InGaZnO₄ (amorphous), 12 non-hydroxyl O atoms (those within 4 Å of the defect) at interstitial H (charge +1; as a hydroxyl; nearest metals Zn at 2.2 Å, In at 2.5 Å, In at 2.6 Å, Ga at 2.6 Å and In at 2.7 Å); DFT-r2SCAN (remark: not checked against measurements; a learned potential made the glass; without the cell's charged background, about 0.2 eV higher per unit of positive charge); average O 1s XPS binding-energy shift (initial-state approximation, referenced to the same atoms without the defect) 0.15 eV